Calculated properties

HSE06 ΔSCF on r²SCAN+rVV10 geometries gives a C atom (in C4H12NSi; bonded to 3 H and C; one of 2 alike) of the adsorbed product of the step O-H* + SiH2(NEt2)2 → O-SiH2(NEt2)* + HNEt2 on Ge(100)-(2×1) with one OH and one H coadsorbed on each dimer in a non-alternating arrangement along the row (areal coverage of 0.78 per square nanometer) (remark: not checked against measurements; the product may have lower forms) a core-level C 1s binding-energy shift (relative to C bonded to 3 H and C in gaseous SiH2(NEt2)2) of -0.57 eV. RPBE//rev-vdW-DF2 predicts that the reaction Mo(CH2CHCHCH2)3(g) + 2 (CH3)3CNH2(g) → Mo(s) + 2 CH3C(CH2)CH3(g) + 4 CH3CHCH2(g) + N2(g) (remark: this method missed its lab check, putting depositions too far uphill) has an electronic reaction energy of -1.43 eV, a reaction free energy with each gas at 1 bar (200 °C) of -5.43 eV, a reaction free energy with each gas at 1 bar (300 °C) of -6.20 eV and a reaction free energy with each gas at 1 bar (400 °C) of -6.95 eV. HSE06 gives Sr on the Hf site adjacent to the Cu interstitial in monoclinic hafnium oxide (P2_1/c) (charge 0, spin 1/2, about C1 symmetry, nucleus: Cu with 4 O at 1.90 to 1.93 Å and 2 Hf at 2.55 Å, part of the defect and with the most spin) (remark: not checked against measurements) a quadrupole coupling eQVzz/h of ⁶³Cu of 16.0 MHz and a field-gradient asymmetry η of 0.54. HSE06 on r²SCAN geometries gives an H atom (neighbours Zn at 1.72 Å (which has 3 O), In at 1.91 Å (3 O); nearest O at 2.70 and 2.79 Å) at an O vacancy holding one H (charge 0; as H on metal; the missing O was bonded to 1 In, 1 Ga and 1 Zn; nearest metals In at 1.5 Å, Ga at 1.8 Å, Zn at 2.2 Å, Zn at 3.4 Å and Zn at 3.5 Å) in underdense amorphous InGaZnO4 of density 5.24 g/cm³ (remark: not checked against measurements; a learned potential made the glass; this form is never the stable one in HSE06) an isotropic ¹H hyperfine coupling of 335 MHz, a principal ¹H hyperfine value (smallest in size) of 332 MHz, a principal ¹H hyperfine value (middle in size) of 334 MHz and a principal ¹H hyperfine value (largest in size) of 338 MHz. rev-vdW-DF2 gives the reaction CH3OH* → CH3O* + H* on Rh(111) precovered with 1.9 (Cp) per nm² (1.57 nm² cell) (remark: this method missed its lab check on clean surfaces' barriers; any barrier to entering the layer is left out) an energy of the transition state relative to the gas-phase reactant of 0.12 eV. rev-vdW-DF2 gives an ordered monolayer of the carboxylic acid C13H26O2 (R-COOH → RCOO* + ½ H2, R = dodecyl) on adsorbate-free Pt(111) surface (3.75 molecules per square nanometre, with 1 in the computational cell) (remark: this kind of calculation missed its lab check; such tilts were far too large) a tilt of the tails from the surface normal of 50 degrees. r²SCAN+rVV10//rev-vdW-DF2 gives SiH2OCH(CH3)2 adsorbed on Si/Ti-terminated Ti5Si3(0001) (remark: the same calculation in rev-vdW-DF2 missed its lab check; run without spin, with rev-vdW-DF2's change with spin added; the program warned about an electronic state) a formation energy (against CH4(g), H2O(g), SiH4(g) and H2(g)) of -1.10 eV. PBEsol on HSE06 geometries gives Y on Hf's site next to interstitial H in HfZrO4 (Pc) (polar orthorhombic phase, Hf and Zr in alternate (001) planes, charge -1, spin 1/2, about C1 symmetry, nucleus: Zr with 7 O at 2.10 to 2.30 Å and 1 H at 2.57 Å, with the most spin) (remark: not checked against measurements; this charge is never the stable one) a quadrupole coupling eQVzz/h of ⁹¹Zr of 29.0 MHz. r²SCAN+rVV10 gives an isolated W atom adsorbed on 1L-WSe2 at +1.5% biaxial strain (remark: this method missed its lab check on metal adatoms; one such structure, met by chance) an adsorption energy from the free atom, once it has entered or rearranged the surface of -4.193 eV. RPBE at r²SCAN's lattice predicts that a Mg substitutional adjacent to an O substitutional in C (carbon) (Fd-3m) (charge 0, C1 but nearly Cs symmetry, atom: the defect's O, with 2 C and 1 Mg as neighbours) (remark: the ground state's spin is unsure) has a single-atom (Einstein) wavenumber (stiffest axis, with all other atoms held) of 891 cm-1. r2SCAN predicts that a vacancy on the Sb sublattice in zinc blende gallium antimonide (F-43m) (spin-polarized, total moment 1 μB at charge state 0 and 0 μB at charge state -1) (remark: one charge is never the lowest (negative U); the same atoms are lower as another defect; this method missed its lab check) has a transition level above valence band (0/-1) of 0.17 eV and a transition level below conduction band (0/-1) of 0.25 eV. HSE06 + one-dimensional multiphonon theory gives S on the C site adjacent to the N interstitial in 4H-silicon carbide (C(h) site, total magnetization 1 μ_B (q = 0) and 0 μ_B (q = -1), metastable structure at q = -1) (remark: one charge is never the lowest (negative U); one charge would lose its carrier to a band; such values missed their lab check badly, and real capture can be far faster) a direct multiphonon capture cross-section at 300 K (electron capture at charge 0) of 3.4e-15 cm², a direct multiphonon capture cross-section at 150 K (electron capture at charge 0) of 2.5e-15 cm², a direct multiphonon capture cross-section at 450 K (electron capture at charge 0) of 4.4e-15 cm², a direct multiphonon capture coefficient at 300 K (electron capture at charge 0) of 6.7e-08 cm³/s and an activation energy of the capture cross-section near 300 K (electron capture at charge 0) of 0.02 eV. HSE06 on r²SCAN+rVV10 geometries predicts that a CuInP2S6-type monolayer of CuYP2Se6 (coherent switching, fixed cell) (remark: not checked against measurements; not at this method's own saddle) has a switching barrier of 40.81 meV per 10-atom cell. PBE0-D3(BJ)//ωB97X-D3(BJ) predicts that the gas-phase silylation Ir(acac)(cod) + SiH2Cl2 → Ir(SiHCl2)(cod) + Hacac (Hacac: acetylacetone (enol), acac: acetylacetonate, cod: 1,5-cyclooctadiene) (remark: not checked against measurements) has a transition-state enthalpy at 298 K (relative to the separated reactants, singlet path, step 2 of 2) of 22.5 kJ/mol. r2SCAN gives an O atom (bonded to 1 Ga and 2 Zn; 3.62 Å from the defect) at interstitial H (charge -1; as a hydroxyl; nearest metals Ga at 2.4 Å, Zn at 2.5 Å, In at 2.6 Å, Zn at 2.8 Å and Zn at 2.8 Å) in amorphous In-Ga-Zn oxide (In:Ga:Zn = 1:3:2) (remark: such values missed their lab check; a learned potential made the glass; metals trap two of the electrons, and in HSE06 such forms are almost never as stable as charge +1) a quadrupole coupling C_Q of ¹⁷O of -3.22 MHz and a field-gradient asymmetry η of 0.60. RPBE on rescaled r²SCAN geometries predicts that O bound to the Nb vacancy in Nb2N (diniobium nitride) (P-31m) (O with 5 Nb and 2 N neighbors) (remark: not checked against measurements) has a binding energy of interstitial O to the vacancy (positive if they attract, without zero-point energy) of 1.23 eV and a binding energy of interstitial O to the vacancy (positive if they attract, with zero-point energy from r2SCAN) of 1.22 eV. ωB97M-V//ωB97X-D3(BJ) predicts that the reactant complex of the gas-phase protolysis NbH3Cp2 + HCOOH → NbH2(HCOO)Cp2 + H2 (singlet spin state) (remark: not checked against measurements) has an enthalpy at 298 K relative to the separated reactants of -36.5 kJ/mol. r2SCAN predicts that interstitial Mn at the Lomer edge dislocation in Si (Fd-3m) (Burgers vector 1/2⟨110⟩, line along ⟨110⟩, glide plane (001), core structure: 5/7 ring, one defect per 15.4 Å of line) (remark: this method missed its lab check; may be much too strong, as the cell's other dislocations add to the shear; the crystal between the cell's cores is strongly sheared) has a binding energy to the dislocation (positive if they attract, Fermi level 0.21 eV above the valence band) of 0.47 eV and a binding energy to the dislocation (positive if they attract, Fermi level 0.54 eV above the valence band) of 0.67 eV. RPBE//r²SCAN+rVV10 predicts that the reaction Y* + 3 Hdmae(g) → Y vacancy holding 3 H + Y(dmae)3(g) (dmae = 2-dimethylaminoethoxide) at a top Y atom (originally bonded to 5 O) on adsorbate-free Y2O3(111) (bixbyite) (1.94 nm² surface cell) (remark: r2SCAN+rVV10 missed its lab check on which materials etch) has an overall reaction energy per atom removed of 0.29 eV. RPBE on r²SCAN geometries gives Cd diffusion by exchange with a vacancy in V2AlC (vanadium aluminum carbide) (P6_3/mmc) (substituting for Al, as a complex with a vacant Al site) (remark: the same calculation in r2SCAN missed its lab check) an activation energy of diffusion at a fixed vacancy concentration of 0.70 eV. r2SCAN predicts that the N_O defect in a-In-Ga-Zn-O with a cation ratio of In:Ga:Zn = 2:2:1 (at an O position whose bonds measured 1.86 and 1.92 Å to Ga and 2.17 Å to In before the defect was introduced) (remark: a learned potential made the glass; not checked against measurements, and a related check on crystals missed; one site in one model) has a transition level above valence band (+1/-1) of 0.68 eV. r2SCAN predicts that Ti on the Ga site in zinc blende gallium phosphide (F-43m) (spin-polarized, total moment 1 μB at charge state 0 and 2 μB at charge state -1) (remark: such values missed their lab check) has an emission width at 0 K (electron capture at charge 0) of 0.12 eV and an emission width at 0 K (hole capture at charge -1) of 0.12 eV. HSE06 gives an F-decorated N dangling bond with two Si neighbours near the interface of Si3N4 on the polar surfaces of GaN (amorphous Si3N4 on GaN(0001) (Ga face), interface no. 1, 2.7 Å from the interface into the Si3N4) (remark: one site in one model; the site was built around H, so may be tight; a lower structure may be missing; the passivant doesn't stay bonded at the defect; the defect moves or rebonds away from this site; not checked against measurements) a binding energy (positive if bound) relative to a free F atom (charge -1 before and after) of 2.10 eV, a binding energy (positive if bound) relative to a free F atom (Fermi level at mid-gap of GaN) of 2.10 eV and a binding energy (positive if bound) relative to a free F atom (Fermi level at the CBM of GaN) of 3.40 eV. r²SCAN on HSE06 geometries predicts that Mg on the B site adjacent to O on the N site in h-boron nitride (P6_3/mmc) (at the measured lattice, charge +1, spin 1/2, about Cs symmetry, nucleus: B with 3 N at 1.43 to 1.47 Å, 1.43 Å from the atom with the most spin, mean of 2 alike) (remark: in a test radical the isotropic part was over 25% off the all-electron value) has an isotropic ¹¹B hyperfine coupling a of -4.92 MHz and an axial ¹¹B hyperfine coupling b (A∥ = a + 2b) of 4.34 MHz. ωB97M-V//ωB97X-D3(BJ) predicts that gaseous V(N(CH3)2)Cl3 has a ground-state spin multiplicity of 2. PBEsol gives the band of the skeletal bend at Mo bonded to Cl and four O (mixed with the skeletal bend at Ga bonded to Cl and three O; one mode per cell) at the reacting site after the step MoO2Cl2 → MoO2Cl* + Cl* on bare (010) surface of β-Ga2O3 (cell area 1.4 nm²) (remark: not checked against measurements; other bonds also changed, which the equation doesn't show; the product may have lower forms; less sure, as it couples to atoms that were held) an infrared intensity (per cell, field normal to the surface) of 15 km/mol. PBEsol gives the band of the bend of OH bonded to Si (mixed with the bend of OH bonded to Ge; the higher in wavenumber of 2 such; one mode per cell) at the reacting site before the step Ge-O-H* + HfCl4 → Ge-O-HfCl3* + HCl (earlier: GeCl4 binds at O-H and loses Cl as HCl, then H2O replaces the grafted group's Cl with OH, releasing HCl (three times)) on α-cristobalite SiO2(101) surface with 4.9 single silanol groups per nm² (cell area 1.6 nm²) (remark: such values missed their lab check in r2SCAN+rVV10) a harmonic wavenumber of 1061 cm-1. r²SCAN+rVV10 gives the band of the rock of CH3 bonded to Si (mixed with the antisymmetric Si-C stretch of CH3 bonded to Si; the 2nd highest in wavenumber of 3 such; one mode per cell) at the reacting site after the step SiMe3(NMe2) → SiMe3* + NMe2* on bare MgO(100) (1.4 nm² cell) (remark: the product may have lower forms) a share of the named motion in the band of 46 %. ωB97M-V without VV10//ωB97X-D3(BJ) gives gaseous ScCp2(SH) (name: bis(cyclopentadienyl)(sulfanyl)scandium) a dipole moment of 3.29 D. TASK predicts that an O vacancy near the interface between amorphous Al2O3 and bixbyite In2O3(001), Al2O3 on top (3-coordinated site (all Al) in amorphous Al2O3, 5.1 Å away from interface 2) (remark: one site in one model; one charge is only metastable; the same calculation in HSE06 missed its lab check) has a transition level above valence band of bixbyite In2O3 (+1/0) of 3.16 eV. PBEsol predicts that randomly placed Al atoms on Nb sites in Nb3Al (Pm-3n) (6.2 per 100 lattice sites, or 8% of the Nb sites) has a density of 7.01 g/cm³ and a volume change from the perfect crystal with as many sites (uncertain by 0.5 points or more) of -0.5 %. PBE0-D3(BJ)/SMD//B3LYP-D4 predicts that the aqueous cleavage of the Si-O bond of Si(OH)F2-OSiH3 (a cluster model of SiO2) by H3PO4 (2 further explicit waters, etchant at 1 mol/L, associative path) (remark: this method missed its lab check) has a Gibbs energy barrier at 25 °C (largest rise from the reactants or any minimum reached first) of 45.9 kJ/mol and a log10 of the Eyring rate per bond in s⁻¹ (25 °C, 1 mol/L of etchant) of 4.8.